First-principles data

[r2SCAN meta-GGA] melt-quenched amorphous InGaZnO4 (quench rate 3 K/ps), Zn atom (bonded to 4 O and 1 H; to 5 O without the defect; 1.76 Å from the defect) at an O vacancy holding one H (charge -1; as H on metal; the missing O was bonded to 1 In, 1 Ga and 1 Zn; nearest metals In at 1.7 Å, Ga at 1.8 Å, Zn at 2.1 Å, Zn at 2.8 Å and Ga at 3.1 Å) (remark: not checked against measurements; a learned potential made the glass; metals trap two of the electrons, and in HSE06 such forms are almost never as stable as charge +1; without the cell's charged background, about 0.2 eV higher per unit of positive charge; with the core hole its sign may differ): Zn 1s BE shift (initial state only) vs. mean Zn BE of the defect-free film = 0.14 eV, Zn 1s binding energy shift without final-state effects, relative to the same atom in the absence of the defect = -0.03 eV
[r2SCAN meta-GGA] a-In–Ga–Zn–O with cation ratio In:Ga:Zn = 1:1:4, Zn atom (bonded to 4 O; 3.98 Å from the defect) at interstitial H (charge -1; as H on metal; nearest metals Zn at 1.6 Å, Zn at 1.7 Å, Zn at 2.9 Å, Ga at 3.2 Å and In at 3.5 Å) (remark: not checked against measurements; a learned potential made the glass; usually not the lowest form at this charge; includes a lasting rearrangement of the glass; without the cell's charged background, about 0.2 eV higher per unit of positive charge; with the core hole its sign may differ): Zn 1s BE shift (initial state only) vs. mean Zn BE of the defect-free film = -0.09 eV, Zn 1s binding energy shift without final-state effects, relative to the same atom in the absence of the defect = -0.05 eV
[r2SCAN meta-GGA] a-In–Ga–Zn–O with cation ratio In:Ga:Zn = 3:1:2, Zn atom (neighbours O at 1.84, 1.93 and 1.96 Å; nearest metal In at 2.84 Å; 2.28 Å from the defect) at an O vacancy (charge +2; the missing O was bonded to 1 In, 1 Ga and 2 Zn; nearest metals Zn at 2.3 Å, In at 2.7 Å, Zn at 2.7 Å, Ga at 2.9 Å and Ga at 3.3 Å) (remark: not checked against measurements; a learned potential made the glass; without the cell's charged background, about 0.2 eV higher per unit of positive charge; with the core hole its sign may differ): Zn 1s BE shift (initial state only) vs. mean Zn BE of the defect-free film = 0.68 eV, Zn 1s binding energy shift without final-state effects, relative to the same atom in the absence of the defect = 0.64 eV
[r2SCAN meta-GGA] amorphous In-Zn mixed oxide with a molar In-to-Zn ratio of 1:3, Zn atom (bonded to 4 O; 3.90 Å from the defect) at an O vacancy holding one H (charge +1; as H on metal; the missing O was bonded to 1 In and 3 Zn; nearest metals Zn at 2.0 Å, Zn at 2.0 Å, In at 2.4 Å, Zn at 2.4 Å and Zn at 3.2 Å) (remark: not checked against measurements; a learned potential made the glass; without the cell's charged background, about 0.2 eV higher per unit of positive charge; with the core hole its sign may differ): Zn 1s BE shift (initial state only) vs. mean Zn BE of the defect-free film = -0.06 eV, Zn 1s binding energy shift without final-state effects, relative to the same atom in the absence of the defect = 0.18 eV